Computed values

FeIn2O7Sb (Imma) by r2SCAN+U => elastic stiffness constant C11 256 GPa, elastic stiffness constant C12 171 GPa, elastic stiffness constant C13 104 GPa, elastic stiffness constant C22 330 GPa, elastic stiffness constant C23 112 GPa, elastic stiffness constant C33 355 GPa
Y2Co2In2C (C2/m) by r²SCAN => elastic stiffness constant C46 2.5 GPa
Al4Ru (Cm) by r²SCAN => elastic stiffness constant C11 259 GPa, elastic stiffness constant C12 99.5 GPa, elastic stiffness constant C13 69.7 GPa, elastic stiffness constant C22 201 GPa, elastic stiffness constant C23 84.7 GPa, elastic stiffness constant C33 255 GPa
S4TaTi (C2/m) by r2SCAN+rVV10 => elastic stiffness constant C46 -25.2 GPa
C10H24AlN3 (P-1) by r2SCAN+rVV10 => elastic stiffness constant C24 -2.6 GPa, elastic stiffness constant C25 -0.8 GPa, elastic stiffness constant C26 -3.0 GPa, elastic stiffness constant C34 2.6 GPa, elastic stiffness constant C35 2.9 GPa, elastic stiffness constant C36 2.4 GPa
Mn2Sc (Cmcm) by r²SCAN => elastic stiffness constant C11 178 GPa, elastic stiffness constant C12 21.5 GPa, elastic stiffness constant C13 18.9 GPa, elastic stiffness constant C22 139 GPa, elastic stiffness constant C23 23.8 GPa, elastic stiffness constant C33 153 GPa
Au2BaCaMg (I-4m2) by r²SCAN => elastic stiffness constant C11 56.0 GPa, elastic stiffness constant C12 37.0 GPa, elastic stiffness constant C13 32.4 GPa, elastic stiffness constant C33 65.6 GPa, elastic stiffness constant C44 10.8 GPa, elastic stiffness constant C66 22.2 GPa
Co2SiO4 (Pnma) by r2SCAN+U => elastic stiffness constant C11 196 GPa, elastic stiffness constant C12 102 GPa, elastic stiffness constant C13 101 GPa, elastic stiffness constant C22 239 GPa, elastic stiffness constant C23 105 GPa, elastic stiffness constant C33 302 GPa